DFT results

* monoclinic ordered Hf₀.₅Zr₀.₅O₂ (Pc, monoclinic), zirconium vacancy defect, modeled as an ordered alloy: HSE06 (remark: v_Zr can rearrange into a lower defect) defect magnetic moment μ in the q = -2 state 0 μ_B, defect magnetic moment μ in the q = -4 state 0 μ_B